Simulation summary

[PET-OMat-S (machine-learned potential)] Ni3Pd2Al [C2/m] (remark: without LO-TO splitting): highest-frequency Γ mode without LO–TO splitting = 285 cm^-1
[PBEsol] CaAgSn2 [P4/nmm]: formation energy = -0.4 eV per atom
[PBEsol] MnRu2Ga [R-3m], -1.5% (10-10) biaxial strain: volume per atom = 13 Å³ per atom
[HSE06] ditungsten pentoxide [C2/c], -1% (001) biaxial strain: energy relative to the unstrained structure = 2.879 meV/atom, mean in-plane stress σ∥ (positive = tensile) = -3.785 GPa
[MS-PBEl] Sc5CoGa4 [P4/mmm], -2% (001) biaxial strain: magnetic moment = 0.1 Bohr magnetons per atom
[r2SCAN] Sc2MnPt9 [I4/mmm], I4/mmm order with 56% unlike pairs: magnetic moment = 0.4 Bohr magnetons per atom
[MACE-MPA-0 (machine-learned potential)] BaCaTi2O6 [Pmm2], -1.2% (100) biaxial strain: volume per atom = 12 Å³ per atom
[HSE06] Na2AuCoO4 [Pm], +2% biaxial strain in the (100) plane, other dimensions held: calculated band gap = 3.6 eV
[PET-OMat-S (machine-learned potential)] Ta4Nb3 [I4/mmm] (remark: without LO-TO splitting): highest-frequency Γ mode without LO–TO splitting = 187 cm^-1
[HSE06] Ba2AgCuTe2F2 [P-4m2]: a = 4.494 angstrom, lattice parameter c = 9.626 angstrom, density = 6.314 g/cm³, average nearest-neighbor distance ⟨dNN⟩ = 2.738 angstrom
[HISS] Y2Mn2Ga2B [C2/m], +0.5% (100) biaxial strain (remark: doubtful: it relaxed to a cell whose proportions differ from the given one's by over 8%): calculated band gap = 0.0 eV
[PBEsol] ordered Cd0.25Mg0.75O [Pmm2] (remark: without LO-TO splitting): highest-frequency Γ mode without LO–TO splitting = 565 cm^-1